Computed values

Calculations on Zr2Co3Si (P63/mmc) with r²SCAN yield a closest Co–Si contact distance of 2.38 Å and a closest Zr–Co contact distance of 2.75 Å.
Calculations on Li4 O6 Rh1 Zr1 (C2) with HSE06 yield a computed smallest direct band-gap energy E_g,dir of 1.80 eV.
Calculations on NaPdZr2F11 (C2/m) with r²SCAN yield a 4d orbital population per Pd atom (occupied states) of 8.2, a normalized first moment of the occupied Pd 4d projected density of states about the VBM of -1.22 eV, a 4d orbital population per Zr atom (occupied states) of 1.5, a normalized first moment of the occupied Zr 4d projected density of states about the VBM of -4.61 eV, a 2p orbital population per F atom (occupied states) of 5.6 and a normalized first moment of the occupied F 2p projected density of states about the VBM of -3.49 eV.
Calculations on LaAl11 (I41/amd) with r²SCAN yield a La 5d partial density of states at the Fermi level per eV per La atom of 0.72, a La 4f partial density of states at the Fermi level per eV per La atom of 0.17 and an Al 3p partial density of states at the Fermi level per eV per Al atom of 0.26.